Calculated properties

We ran learned potential, on a structure that it relaxed and DFT didn't on Ir3PdSn4 (100) (P2_1/c) (slab: large) and found that its MLIP adsorption energy of H (MLIP-relaxed structure, no DFT relaxation) is -0.51 eV, its MLIP adsorption energy of S (MLIP-relaxed structure, no DFT relaxation) is -0.69 eV and its E_ads(H) − E_ads(S) from an MLIP (MLIP-relaxed structure, no DFT relaxation) is 0.18 eV. We ran hybrid DFT (HSE06) on Ir2Si3Te3 (R-3) and found that its calculated lowest direct bandgap is 1.75 eV and its calculated E_g (with SOC) is 1.48 eV.